Computed values

We ran LDA on PBEsol geometries on randomly placed Mo atoms on Cu sites in Cu [Fm-3m] (5.8 per 100 lattice sites, begun with parallel moments) (remark: relaxed without spin) and found that its mean absolute local magnetic moment is 0.00 μ_B and its largest local magnetic moment magnitude is 0.00 μ_B.
When chemical (antisite) disorder in MoSi2 [I4/mmm] (chemical long-range order 0.76 (1 ordered, 0 random), spin-polarized from a ferromagnetic start) is calculated with r2SCAN on PBEsol geometries (remark: this functional tends to overestimate metals' moments; relaxed without spin), the mean absolute local magnetic moment is 0.00 μ_B and the largest local magnetic moment magnitude is 0.00 μ_B.
When amorphous Co50W50 (melt-quenched, begun with parallel moments) is calculated with PBEsol (remark: a learned potential made the glass), the mean local moment magnitude is 0.02 μ_B and the largest atomic moment (magnitude) is 0.54 μ_B.
We ran LDA on PBEsol geometries on a random distribution of Al on the Ni sublattice of Ni3Al [Pm-3m] (16% Ni-site defects, equivalent to 12.0 in every 100 lattice sites, spins initialized ferromagnetically) (remark: any ferromagnetism of this host is weak, and may not be real) and found that its mean absolute local magnetic moment is 0.00 μ_B and its largest local magnetic moment magnitude is 0.00 μ_B.
When randomly placed Al vacancies in RuAl [Pm-3m] (6.1 per 100 lattice sites, or 12% of the Al sites, begun with parallel moments) is calculated with PBEsol (remark: relaxed without spin), the mean absolute local magnetic moment is 0.00 μ_B and the largest local magnetic moment magnitude is 0.00 μ_B.
We ran r2SCAN on PBEsol geometries on a random distribution of Ru on the Al sublattice of Ru2Al3 [I4/mmm] (5% Al-site defects, equivalent to 3.0 in every 100 lattice sites, spins initialized ferromagnetically) (remark: some moments ended antiparallel, which may not be the lowest order; this functional tends to overestimate metals' moments; relaxed without spin) and found that its mean absolute local magnetic moment is 0.04 μ_B and its largest local magnetic moment magnitude is 1.57 μ_B.
We ran PBEsol on chemical (antisite) disorder in TiSi [Pnma] (chemical long-range order 0.75 (1 ordered, 0 random), spin-polarized from a ferromagnetic start) (remark: the lattice partly rebuilt itself on relaxing; a cell changed shape, which a film might not allow; relaxed without spin) and found that its mean absolute local magnetic moment is 0.00 μ_B and its largest local magnetic moment magnitude is 0.02 μ_B.
We ran r2SCAN on PBEsol geometries on amorphous Ni45Al30N25 (melt-quenched, begun with parallel moments) (remark: its elements have begun to separate, so it may depend on the cell's size; this functional tends to overestimate metals' moments; a learned potential made the glass) and found that its mean local moment magnitude is 0.06 μ_B and its largest atomic moment (magnitude) is 0.88 μ_B.